crystal, case, method, remark, result
surface reaction Ti(CH3)Cl3* → Ti(CH3)Cl2* + Cl* on the Al-terminated γ-TiAl(110) surface, -, rev-vdW-DF2, -, "stretched Ti-Cl bond length in the TS geometry (bond breaking) 4.17 angstrom; absolute value of the transition-state imaginary frequency, frozen slab 44 cm⁻¹; net Bader charge of the adsorbate at the transition state -1.80 e; change in forward activation energy on including zero-point energy -0.03 eV"
silicon-rich hydrogenated amorphous silicon nitride (SiN:H) with 13% H (modelled as Si52N56H16), "reaction Si-N + NH3 → Si-NH2 + H-N of one molecule with one Si-N bond, at one 1.71 Å bond picked as typical, with the attacked Si bonded to 1 H and 3 N, and the leaving N to 3 Si at angles of 115° and 118° to the bond", transition-state theory on r²SCAN+rVV10, "not checked against measurements; the glass is a bond-switching model; other bonds change too; includes the molecule's move from another atom, where it may react more easily; the attacked bond doesn't fully break; no tunnelling or back reaction", "base-10 logarithm of the ZPE-inclusive rate prefactor in s⁻¹ at 25 °C 14.8; common logarithm of the rate constant in s⁻¹ at T = 400 °C, given a molecule neighboring the bond -4.0; base-10 logarithm of the ZPE-inclusive rate prefactor in s⁻¹ at 400 °C 13.8; common logarithm of the rate constant in s⁻¹ at T = 900 °C, given a molecule neighboring the bond 3.3; base-10 logarithm of the ZPE-inclusive rate prefactor in s⁻¹ at 900 °C 13.5"